Simulation summary

When the band of the bend of HfH bonded to five C, N and O (mixed with the torsion of OH bonded to Si; one mode per cell) at the reacting site after the step O-Hf(C5H5)(NMe2)2* → O-HfH(C5H5)(NMe2)* + MeN=CH2 (earlier: HfCp(NMe2)3 binds at O-H and loses NMe2 as HNMe2) on OH-terminated α-cristobalite SiO2(101) with 4.9 single Si-OH groups per nm² (in-plane cell area of 1.6 nm²) is calculated with rev-vdW-DF2 (remark: not checked against measurements; the product may have lower forms), the infrared intensity (per cell, field normal to the surface) is 39 km/mol.